DFT results

Q: What does r2SCAN+rVV10 give for a (100)-oriented surface of wurtz-kesterite Li2ZnSnSe4?
A: The surface energy is 0.52 J/m2.

Q: What does r²SCAN give for a (110)-oriented surface of Ag4 Ce3 Sn4 (Immm)?
A: The surface energy is 1.03 J/m2.

Q: What does r2SCAN+rVV10 give for the (01-12) surface of K4SrI6 (R-3c) (remark: perhaps lowered by a distortion)?
A: The surface energy is 0.20 J/m2.

Task: estimate the r2SCAN+U result for Ag1 As7 Mn6 O24 (P21/m).
Answer: largest atomic moment 4.24 μB, magnetisation 0.00 T and lead of parallel spins over the best other order -6 meV per magnetic atom

Task: estimate the r²SCAN result for the (11-23) surface of Nb2Ni3Si (P63/mmc).
Answer: surface energy 2.68 J/m2

Q: What does r²SCAN give for KGdPdO3 (C2/m)?
A: The energy of formation is -2.17 eV/atom.

Q: What does r2SCAN+rVV10 give for a B interstitial in Cd1 Mg4 Te5 (P3m1)?
A: The binding energy of one added B atom is -4.35 eV, the volume that one added B atom takes up is 11.8 Å³ and the change of the cell's net moment with one B atom added is 1 μB.

Q: What does r²SCAN give for the (100) surface of CeIr2 (Fd-3m)?
A: The surface energy is 1.80 J/m2.

Q: What does r²SCAN give for K3 O6 Rb1 Te2 (P-3)?
A: The depth of the self-trapped electron's level is 1.60 eV, the electron self-trapping energy is 0.57 eV and the depth of the level of an electron self-trapped on Te is 1.60 eV.

Q: What does HSE give for Cu1 In3 Sb2 Te2 (Cm)?
A: The calculated band gap is 0.51 eV.

Task: estimate the r2SCAN+U result for Li4 Ni3 O16 Sb2 Ti3 (Cm).
Answer: bulk modulus 147 GPa

Task: estimate the the study of adsorption in HSE06 (starting from r2SCAN+rVV10's structures) result for a (101)-oriented surface of Bi1 Na1 Rb2 Se4 (I-42m) (slab: large).
Answer: adsorption energy of H by HSE06 0.15 eV